First-principles data

PaTcPO in P4/nmm | HSE06 hybrid DFT | calculated electronic band gap 0.00 eV